Computed values

Task: estimate the rev-vdW-DF2//r²SCAN+rVV10 result for the reaction Hf-O-H* + SiH(NMe2)3 → Hf-O-SiH(NMe2)2* + HNMe2 (next cycle's ligand exchange; following O-H* + HfCl4 → O-HfCl3* + HCl and then O-HfCl3* + H2O → O-HfCl2(OH)* + HCl and then O-HfCl2(OH)* + H2O → O-HfCl(OH)2* + HCl and then O-HfCl(OH)2* + H2O → O-Hf(OH)3* + HCl; the grafted Hf is bonded to one O and one OH of the surface) on α-cristobalite SiO$_{2}$(101) with 4.9 Q3 silanols (single Si-OH) per nm² (surface cell area 1.63 nm²) (remark: r2SCAN+rVV10 missed its lab check on barriers).
Answer: activation energy with respect to the adsorbed reactant 0.61 eV, transition state energy with respect to the isolated reactants -0.42 eV, backward barrier from the adsorbed products 1.12 eV and energetic span δE, max(E$_{j}$ − E$_{i}$) with state j after state i, desorption included 0.61 eV

Task: estimate the HSE06-D3(BJ)//r²SCAN+rVV10 result for the reaction N-H* + AlMe3 → N-AlMe2* + CH4 (first ligand exchange) on NH$_{2}$- and H-passivated Si(100)-2×1 with one of each per dimer, lined up on opposite sides of the dimer row (1.18 nm² surface cell) (remark: r2SCAN+rVV10 missed its lab check on barriers).
Answer: ΔE‡ relative to the adsorbed reactants 1.13 eV, E$_{TS}$ relative to the separated reactants -0.28 eV and backward activation energy from the adsorbed product complex 1.20 eV